Simulation summary

[CCSD(T)//ωB97X-D3(BJ)] reaction TiF3Cl(g) + e⁻ → TiF2Cl⁺(g) + F⁻(g) + e⁻ (remark: not checked against measurements; some of this molecule's thresholds have a large triples correction): thermochemical reaction threshold ΔE(0 K) = 11.56 eV
[ωB97M-V//ωB97X-D3(BJ)] reaction AlCl3(g) + e⁻ → AlCl2⁺(g) + Cl⁻(g) + e⁻ (remark: not checked against measurements): thermochemical reaction threshold ΔE(0 K) = 9.16 eV
[ωB97M-V without VV10//ωB97X-D3(BJ)] gaseous SbH2(OEt), name: ethoxodihydridoantimony: μ_tot = 1.02 D
[RPBE-D3//r²SCAN+rVV10] SiH2Cl2/InP(110), clean surface, coverage 0.68 per nm², reacted: split into SiH2Cl (on P) and Cl (on In), 1 Si-Cl bond opened (remark: the same calculation in r2SCAN+rVV10 missed its lab check; other products may be lower): E_ads for reactive adsorption from the gas phase (negative if exothermic) = -1.16 eV
[HISS] beta-gallia in C2/m, No. 12, Mg substituting for Ga, 6-fold O-coordinated Ga site, mean distance 2.00 Å, total magnetic moment 1 μB for q = 0 and 0 μB for q = -1 (remark: this level is far from its measurements; this method missed its lab check): (0/−) thermodynamic transition level above the valence band edge = 1.43 eV, (0/−) thermodynamic transition level below the conduction band edge = 3.96 eV; vs experiment: Ga2O3 (β, C2/m): defect level above the valence band = 1.05 eV (for Mg, acceptor, peak specific to Mg doping, approximate, PICTS)
[ωB97M-V//ωB97X-D3(BJ)] reaction SOF(g) → SO(g) + F(g) (remark: not checked against measurements): bond dissociation energy at 0 K = 3.71 eV
[rev-vdW-DF2//r²SCAN+rVV10] EtI adsorbed on β-Si3N4(0001) with 6.0 NH2 and 6.0 NH per nm², undissociated, 0.67 molecules/nm² (remark: not checked against measurements): E_ad (negative values indicate attraction to the surface) = -0.40 eV
[scalar-relativistic LDA] an isolated pair of neutral Al and Co atoms, lowest electronic state found, head-on collision, by centre-of-mass energy (remark: not checked against measurements): distance of closest approach at 1 eV = 1.555 angstrom, distance of closest approach at 3 eV = 1.475 angstrom, distance of closest approach at 10 eV = 1.299 angstrom, distance of closest approach at 30 eV = 1.094 angstrom, distance of closest approach at 100 eV = 0.869 angstrom, distance of closest approach at 300 eV = 0.656 angstrom
[RPBE//rev-vdW-DF2] CCCC(a) → CCC(a) + C(a) on RuSi(110) (CsCl prototype, Ru/Si termination) (remark: the surface itself rearranges): activation barrier relative to the adsorbed reactant = 1.69 eV
[r²SCAN with semicore states] amorphous In-Ga-Zn oxide (In:Ga:Zn = 2:1:2), Zn atom (bonded to 4 O at 1.93 to 2.08 Å), defect-free, quenched sample 4 (remark: such values missed their lab check; a learned potential made the glass; the sign means little, as η is near 1): electric quadrupole interaction constant C_Q(⁶⁷Zn) = 25.0 MHz
[ωB97M-V//ωB97X-D3(BJ)] unimolecular decomposition of the free GeOBr2 cation to O + GeBr2⁺ (remark: not checked against measurements): 0 K dissociation energy = 2.93 eV
[r²SCAN with semicore states] In-Zn-O in the amorphous phase (In:Zn at. ratio 1:1), Zn atom (bonded to 4 O at 1.94 to 2.09 Å) (the higher in coupling of 2 such), melt-quench model no. 1, without defects (remark: such values missed their lab check; a learned potential made the glass): electric quadrupole interaction constant C_Q(⁶⁷Zn) = 28.8 MHz
[PBEsol] polar orthorhombic (Pca21) ZrO2 with Sr on 3.12% of the cation sites and compensating vacancies on 1.56% of the O sites, (111) film, ε_xx = ε_yy = +3%, single SQS cell (Zr31SrO63), lowest unconstrained switching pathway found, 32 f.u. switched (remark: not checked against measurements): polarisation switching barrier = 10.5 meV per formula unit
[ωB97M-V//ωB97X-D3(BJ)] gas-phase dissociation V(O)Me⁺ → VO + CH3⁺ (remark: not checked against measurements): 0 K dissociation energy = 4.34 eV
[RPBE//r²SCAN+rVV10] Re(0001) at a terrace loading of 1.0 F/nm², etch step *ReF + *F → ReF2(g) (the Re is an adatom, and takes F from the terrace), cell area 1.05 nm² (remark: not checked against measurements; a higher saddle may lie on the way; the open-shell product is less sure): overall energy barrier, desorption included (largest energy rise from any state to any later state) = 4.66 eV
[LAK on r²SCAN geometries] a-InGaZnO4 model prepared by cooling at 3 K/ps, O atom (bonded to 1 Ga and 2 Zn; 3.12 Å from the defect) at an O vacancy holding one H (charge +1; as H on metal; the missing O was bonded to 1 In and 2 Ga; nearest metals Ga at 1.5 Å, Ga at 2.0 Å, In at 2.5 Å, In at 3.2 Å and Ga at 3.6 Å) (remark: such values missed their lab check; a learned potential made the glass; includes a lasting rearrangement of the glass): electric quadrupole coupling constant C_Q of the O-17 nucleus = 4.51 MHz
[ωB97M-V//PBE0-D3(BJ)] the gas-phase reaction CH2CHNH2 → CH2CHNH + H: enthalpy of reaction at 298 K = 371.4 kJ mol⁻¹
[ωB97M-V/SMD//B3LYP-D4 with 12 explicit outer waters plus a DLPNO-CCSD(T) correction found without them] the aqueous half-reaction [SnF2(OH)4]²⁻ + 2 H⁺ + 2 e⁻ ⇌ [SnF2(OH)2]²⁻ + 2 H2O (remark: the method's mean absolute error on like measurements is 0.09 V): standard potential E° vs. SHE = -0.12 V
[PBE0-D3(BJ)//ωB97X-D3(BJ)] the gas-phase dissociative ionization e⁻ + SiH(NCO) → SiH⁺ + NCO + 2 e⁻ (remark: not checked against measurements): thermochemical reaction threshold ΔE(0 K) = 12.74 eV
[RPBE//rev-vdW-DF2] the reaction Al(C2H5)2* → Al(C2H5)* + C2H5* on Al/Sc-terminated Al3Sc(111): activation barrier relative to the adsorbed reactant = 0.93 eV
[PBE0-D3(BJ)//ωB97X-D3(BJ)] the gas-phase dissociation ScCl3(CO) → ScCl3 + CO (remark: not checked against measurements): bond dissociation energy at 0 K = 0.69 eV
[r²SCAN with semicore states] In-Zn-O in the amorphous phase (In:Zn at. ratio 1:3), O atom (bonded to 4 Zn at 1.93 to 2.03 Å), melt-quench model no. 3, without defects (remark: such values missed their lab check; a learned potential made the glass): electric quadrupole coupling constant C_Q of the O-17 nucleus = 2.66 MHz
[ωB97X-D3(BJ)] gaseous HfH(iPr)3⁺, doublet, rearranged, cation of: hydridotriisopropylhafnium: shortest Hf–H distance = 1.852 angstrom, shortest Hf–C distance = 2.157 angstrom
[r2SCAN] sinoite (disilicon dinitride oxide), N vacancy, charge state +1 (remark: such values missed their lab check): initial-state O 1s core-level binding-energy shift relative to the perfect crystal (single atom 2.6 Å from the defect center, lower value of the 2 inequivalent sites at that distance) = 0.96 eV, initial-state O 1s core-level binding energy shift relative to the pristine crystal, averaged over 2 atoms at 2.6 Å from the defect center (higher value of 2 inequivalent site types at that distance) = 1.12 eV, defect-induced change in the 1s binding energy of one nitrogen atom 2.7 Å from the center of the defect (initial-state model, relative to the perfect crystal) = 1.06 eV, initial-state N 1s BE shift vs. pristine bulk (2-atom average, 2.8 Å from defect center, 3rd highest value of 3 site types there) = 0.89 eV, N 1s BE(defective) − BE(pristine), initial state only, single atom, 2nd highest value of 3 kinds of site at 2.8 Å from the defect centre = 0.93 eV, initial-state N 1s core-level binding energy shift relative to pristine bulk, averaged over 2 atoms at 2.8 Å from the defect center (highest value among 3 inequivalent site types at that distance) = 1.04 eV